Computed values

We ran rev-vdW-DF2//r2SCAN+rVV10 on the reaction N-H* + HfCl4 → N-HfCl3* + HCl at a full inhibitor layer of trichloro(propyl)silane (bound by Si(nPr)Cl3 + H* → SiC3H7Cl2* + HCl; 2.6 per nm²), less one molecule per cell, on a-Si3N4 with 4.3 NH2/nm² and 4.3 NH/nm² (1.16 nm² periodic slab model) (remark: not checked against measurements; an unconfirmed saddle; its edge-sharing tetrahedra may be unusually reactive; one patch of a glass that a learned potential made; the slab has a lower form) and found that its TS energy relative to separated reactants is 1.19 eV, its Ea from the adsorbed state is 1.62 eV and its inhibitor-induced shift in transition-state energy (inhibited minus uninhibited surface, each at its best site) is 2.25 eV.
When the reaction Ru(cymene)(chd) → Ru(cymene)* + chd* (Ru(cymene)(chd) = (1,3-cyclohexadiene)(p-cymene)ruthenium) on bare Ru(0001) (1.01 nm² cell) is calculated with rev-vdW-DF2//r2SCAN+rVV10 (remark: r2SCAN+rVV10 missed its lab check on barriers; a higher saddle may lie on the way; crowded by its periodic images), the TS energy relative to separated reactants is -2.21 eV and the maximum activation energy from any minimum along the reaction path is 0.80 eV.
When the reaction BuSH → SBu* + H* (by S-H scission, opening one of the surface's Si-O bonds; BuSH = butanethiol) on SiO2 (amorphous, dried, strained exposed Si, 1.4 free OH/nm²) (1.45 nm² periodic slab model) is calculated with ωB97M-V//r2SCAN+rVV10 with a CCSD(T) cluster correction (remark: r2SCAN+rVV10 missed its lab check on barriers; one patch of a glass that a learned potential made; the slab has a lower form), the TS energy relative to separated reactants is -0.49 eV.
We ran optB88-vdW//r2SCAN+rVV10 on the reaction SiH3(NSi2H6) → SiH2(NSi2H6)* + H* at a full inhibitor layer of aniline (bound by aniline → C6H6N* + ½ H2; 2.0 per nm²) on clean tungsten (110) surface (1.48 nm² periodic slab model) (remark: not checked against measurements; from a constrained structure, not a true saddle) and found that its TS energy relative to separated reactants is -3.29 eV and its inhibitor-induced shift in transition-state energy (inhibited minus uninhibited surface, each at its best site) is 2.08 eV.